DFT results

Task: estimate the r2SCAN result for nickel germanide (Ni3Ge4) [C2/m].
Answer: formation energy from the elements -0.19 eV/atom

Q: What does r2SCAN give for Ra2BiCmO6 [C2/m]?
A: The formation energy from the elements is -2.52 eV/atom.

Q: What does r2SCAN give for the Ba-Cu-In compound Ba5Cu2In [I4/mcm]?
A: The formation energy from the elements is -0.14 eV/atom.

Q: What does r2SCAN give for YAg8In3 [P3m1]?
A: The formation energy from the elements is -0.10 eV/atom.

Task: estimate the r2SCAN result for the Zr-Mn-Sn compound Zr2Mn3Sn [P63/mmc].
Answer: formation energy from the elements -0.29 eV/atom

Q: What does r2SCAN give for the Sc-Co-Pt compound Sc4CoPt3 [I4/mmm]?
A: The formation energy from the elements is -1.08 eV/atom.

Q: What does r2SCAN give for Sc4CoCu2 [Cmmm]?
A: The formation energy from the elements is -0.17 eV/atom.

Q: What does r2SCAN give for calcium titanium platinum germanide (Ca2TiPt4Ge3) [P-4m2]?
A: The formation energy from the elements is -0.90 eV/atom.

Q: What does r2SCAN+rVV10 give for Cs2P3Se6 [P21/c]?
A: The formation energy from the elements is -0.63 eV/atom.

Q: What does r2SCAN give for the Sr-Ni-Rh compound SrNi2Rh [R3m]?
A: The formation energy from the elements is -0.07 eV/atom.

Q: What does r2SCAN+rVV10 give for barium silver selenide (BaAg2Se2) [I4/mmm]?
A: The formation energy from the elements is -1.04 eV/atom.

Task: estimate the r2SCAN+rVV10 result for C11H16Cl2N2OPdS [P-1].
Answer: formation energy from the elements -0.19 eV/atom

Task: estimate the r2SCAN+rVV10 result for Cs8Sb2Te [Immm].
Answer: formation energy from the elements -0.76 eV/atom

Task: estimate the r2SCAN result for CeCo2Ge2 [I4/mmm].
Answer: formation energy from the elements -0.54 eV/atom

Task: estimate the r2SCAN result for potassium cerium copper sulfide (KCe2CuS5) [I4/mcm].
Answer: formation energy from the elements -1.69 eV/atom

Task: estimate the r2SCAN+rVV10 result for Br2ClCuK2 [Cmcm].
Answer: formation energy from the elements -1.47 eV/atom

Task: estimate the r2SCAN+U result for potassium neptunium tin bromide (K2NpSnBr8) [P2/m].
Answer: formation energy from the elements -1.53 eV/atom

Q: What does r2SCAN give for Sc4N2S3 [C2/m]?
A: The formation energy from the elements is -2.15 eV/atom.

Task: estimate the r2SCAN result for thallium indium oxide (TlInO3) [R-3].
Answer: formation energy from the elements -1.29 eV/atom

Task: estimate the r2SCAN+rVV10 result for barium lanthanum sulfide (Ba5LaS6) [C2/m].
Answer: formation energy from the elements -2.43 eV/atom

Q: What does r2SCAN give for erbium titanium silicide (ErTiSi) [P4/nmm]?
A: The formation energy from the elements is -0.75 eV/atom.

Task: estimate the r2SCAN result for francium rubidium zinc fluoride (Fr2RbZnF6) [Fm-3m].
Answer: formation energy from the elements -2.60 eV/atom

Q: What does r2SCAN+rVV10 give for La6P2TeS3 [C2/m]?
A: The formation energy from the elements is -2.16 eV/atom.

Task: estimate the r2SCAN+rVV10 result for Ag2Al2Bi2Cl8S3 [P-62c].
Answer: formation energy from the elements -1.19 eV/atom